{"compound": "Cs4Mn2PdF12 (cesium manganese palladium fluoride)", "space_group": "I41/amd", "method": "r2SCAN+U", "Cs root mean square displacement (1D RMSD) at 0 K [Å]": 0.047, "Mn root mean square displacement (1D RMSD) at 0 K [Å]": 0.047, "Pd root mean square displacement (1D RMSD) at 0 K [Å]": 0.039, "F root mean square displacement (1D RMSD) at 0 K [Å]": 0.072}
{"compound": "Sr2BiIrO6", "space_group": "R-3", "method": "PBEsol+U", "static dielectric constant": 52.5}